Simulation summary

| Crystal | Symmetry | Case | Functional | Remark | Result |
|---|---|---|---|---|---|
| CSiY₃ | Pm3̄m | - | DFT-PBEsol | - | bulk modulus 91 GPa |
| Hf₂PtSe₄Te₂ | Cm | - | r2SCAN+rVV10 | doubtful: it includes the strain energy of another functional's geometry | formation energy -0.98 eV/atom |
| Al8P7As | R3m | - | hybrid DFT (HSE06) | - | calculated band gap 1.96 eV |
| N₂TiZr | R3̄m | - | r2SCAN+D3(BJ)-ATM | - | density of states within about 0.2 eV of the Fermi level 0.389 states/eV per atom; mean Fermi velocity 6.797 10⁵ m/s; Drude plasma energy (mean over directions) 7.481 eV; Drude plasma energy (in the basal plane) 7.364 eV; Drude plasma energy (along c) 7.708 eV; resistivity times mean free path, ρλ (mean over directions) 7.017 10⁻¹⁶ Ω m² |
| Ag₂CrInO₄ | C2/m | - | DFT (r2SCAN) | not the ground state | volume 13.3 Å³/atom |
| Ni₅Ti | Cmmm | - | SevenNet-l3i5 (machine-learned potential) | - | shear modulus (Hill average) 65.39 GPa; Young's modulus (Hill average) 175.3 GPa; Poisson's ratio (Hill average) 0.341; longitudinal speed of sound in a polycrystal 5.713 km/s; transverse speed of sound in a polycrystal 2.808 km/s; elastic Debye temperature 417.2 K |
| InGa3NAs3 | Pm | - | DFT-PBEsol | - | transverse speed of sound in a polycrystal 2.678 km/s; elastic Debye temperature 324.4 K |
| Ni₂PdSn | P4/mmm | - | SOGGA11 | - | volume 14.8 Å³/atom |
| Al₅Ge₃Sr₂ | P4̄m2 | - | DFT (r2SCAN) | - | density 3.933 g/cm³; mean distance to the nearest neighbour 2.795 Å; lattice constant a 4.620 Å; lattice constant c 10.45 Å; mean distance from the Ge site to its first shell of neighbours 2.623 Å |
| CdLiRbSSe | C222₁ | - | optB88-vdW | doubtful: it includes the strain energy of another functional's geometry | formation energy -1.16 eV/atom |
| Y2H2Se3S | Pm | - | HSE06+D3 | - | density 3.854 g/cm³; mean distance to the nearest neighbour 2.114 Å; lattice constant a 5.499 Å; lattice constant b 4.124 Å; lattice constant c 8.526 Å; β of the conventional cell 90.24 ° |
| SeTeZn₂ | R3̄m | - | DFT-PBEsol | - | volume 20.4 Å³/atom |
| Mg2Cd4S3Se3 | P2/m | - | DFT (r2SCAN) | - | electron effective mass 0.21 m_e |
| GeSi | P3m1 | P = 4.5 GPa | HLE16 | - | calculated smallest direct gap 1.282 eV |
| Al₃As₈B₂Ga₃ | R3m | - | PET-MAD-S 1.6 (machine-learned potential) | - | formation energy -0.28 eV/atom |
| chalcopyrite AgFeSe₂ | - | - | hybrid DFT (HSE06) | - | lowest optical phonon at the zone centre (negative if imaginary) 32.53 cm⁻¹ |
| AlO₆Pb₂Ta | Fm3̄m | - | hybrid DFT (HSE06) | - | calculated band gap 3.76 eV |
| AuCaSbSr | F4̄3m | uniaxial [100] strain of +0.75% | PET-OMAD-S (machine-learned potential) | without LO-TO splitting | highest zone-center phonon 155 cm-1 |
| LiRhO2 | R3m | - | DFT-PBEsol | without LO-TO splitting | highest zone-center phonon 517 cm-1 |
| indium(III) telluride | P2₁/m | - | DFT (r2SCAN) | - | mean distance from the In site to its 6 nearest neighbours 3.109 Å |
| Ba₃Cl₂N₄Sr | P1 | - | DFT-PBEsol | - | elastic Debye temperature 255.3 K |
| Cu₂K₂SSe | Amm2 | - | DFT-PBEsol | without LO-TO splitting | highest zone-center phonon 416 cm-1 |
| CdPbSe₂ | C2/m | - | DFT-PBEsol | - | volume 25.3 Å³/atom |
| Al₂Ti₅ | C2/m | P = 12 GPa | hybrid DFT (HSE06) | without LO-TO splitting | highest zone-center phonon 370 cm-1 |